DFT results

| formula | space group | system | method | result |
|---|---|---|---|---|
| Pb₅Bi₄Sn₂Te₁₁Se₂ | P-1 | temperature: 600, bands: hse06 | Boltzmann transport with scattering in proportion to the density of states (r2SCAN's bands fitted to HSE06's, with spin-orbit coupling) | undoped Seebeck coefficient at 600 K (scattering rate proportional to the DOS) -205 μV/K |
| YBi | P-6m2 | - | Boltzmann transport with scattering in proportion to the density of states (r2SCAN's bands fitted to HSE06's, with spin-orbit coupling) | undoped Seebeck coefficient at 600 K (scattering rate proportional to the DOS) 40 μV/K; n-type Seebeck coefficient S (n = 10²⁰ cm⁻³, T = 600 K, scattering rate ∝ DOS) 28 μV/K; Seebeck coefficient α at 600 K for 10²⁰ cm⁻³ hole doping with relaxation time τ ∝ 1/DOS 39 μV/K |
| Pb6Bi4SnTe11Se2 | P-1 | temperature: 600, bands: hse06 | Boltzmann transport with scattering in proportion to the density of states (r2SCAN's bands fitted to HSE06's, with spin-orbit coupling) | undoped Seebeck coefficient at 600 K (scattering rate proportional to the DOS) -315 μV/K |